Task: estimate the r2SCAN molecular dynamics result for the recoil ejection of Hf from the surface of hydroxylated monoclinic HfO2(001), with 7.6 bridging OH per nm², then modified (OH replaced by F: 5.7 per nm²) (kick along the outward normal to the Hf atom, which has 4 Hf-O and 2 Hf-F bonds to the surface and lies 1.16 Å below the highest atom, 1.06 nm² cell at 0 K, one trajectory after a recoil of 21.52 eV, the departing fragment being the kicked atoms with any ligands that hung on them, less any that have broken away) (remark: may be off, as the trajectory didn't conserve energy well).
Answer: perpendicular kinetic energy of the ejecting fragment, t = 281.5 fs 2.58 eV, perpendicular kinetic energy of the ejecting fragment, t = 310 fs 3.93 eV and perpendicular kinetic energy of the ejecting fragment, t = 334 fs 4.15 eV